First-principles data

Pt4S3Se3Te2 (space group Pm) (+0.8% uniaxial strain along [010]) was studied in DFT (PBE), where its electronic density of states near the Fermi level (within about 0.4 eV) equals 0.233 states/eV per atom.
Li2YTe2F (space group Cmmm) was studied in MS2, where its me* equals 0.34 m_e.
Within MACE-MPA-0+D3(BJ) (machine-learned potential), GaScO3 (space group P3m1) is found to have a lowest zone-center optical phonon frequency (negative if imaginary) of 96.14 cm^-1.
Within SCAN, CoPtPdNi (space group P4mm) (remark: doubtful: it includes the strain energy of another functional's geometry) is found to have a heat of formation of -0.10 eV/atom.
Within r2SCAN meta-GGA, Sr2ZrGeO6 (space group Fm-3m) (on the lattice of Sr2ZrSnO6) is found to have a mean distance to the closest neighbouring atom of 2.173 angstrom and an average distance from the Ge site to its 6 nearest neighbors of 1.968 angstrom.
Within vdW-DF-C09, CsRbH2 (space group P4/mmm) is found to have a me* of 0.38 m_e.
In2SeS (space group P-6m2) was studied in PBE+D3(BJ) (remark: without LO-TO splitting), where its maximum zone-center phonon frequency (no LO-TO splitting) equals 272 cm^-1.
Within DFT (PBEsol), PdTe2 (space group P-3m1) is found to have an electronic density of states near the Fermi level (within about 0.2 eV) of 0.490 states/eV per atom.
A two-dimensional structure of ZrSe2 (+1.2% uniaxial strain along a shortest lattice vector) was studied in GLLB-SC, where its theoretical bandgap energy equals 1.14 eV.
Within rev-vdW-DF2, Cu7GeO8 (space group Cm) is found to have a heat of formation of -0.66 eV/atom.
CdZn3S3Se (space group R3m) (+2% biaxial strain in the (0001) plane) was studied in r2SCAN meta-GGA, where its theoretical Eg (direct) equals 1.854 eV.
A two-dimensional structure of VHfS2Se2 (-1% uniaxial strain along a shortest lattice vector) was studied in PW91, where its electronic density of states near the Fermi level (within about 0.2 eV) equals 0.460 states/eV per atom, its spin polarisation near the Fermi level equals 65.40 % and its maximum local spin moment equals 1.051 μB.
Li4MgGeO4 (space group C2/m) (at 5 GPa) was studied in DFT (PBEsol), where its cell parameter a equals 11.23 angstrom, its unit cell dimension b equals 2.936 angstrom, its c lattice constant equals 5.526 angstrom, its density equals 3.554 g cm⁻³, its mean distance to the closest neighbouring atom equals 1.945 angstrom and its shortest center-to-vertex distance in the Li coordination polyhedron equals 1.889 angstrom.
Within WC, NaAg2SbS4 (space group I-42m) (at 6 GPa) is found to have a cell volume per atom of 20.0 Å³/atom.
MgAl2 (space group Cmcm) was studied in r2SCAN meta-GGA, where its cell volume per atom equals 17.8 Å³/atom.
Ge6SeTe5 (space group Cm) was studied in DFT (PBEsol), where its Hill shear modulus equals 32.73 GPa, its Young's modulus (Voigt–Reuss–Hill average) equals 79.14 GPa, its ν_VRH equals 0.209, its polycrystalline longitudinal elastic wave velocity vl equals 3.762 km/s and its aggregate shear-wave velocity VS equals 2.282 km/s.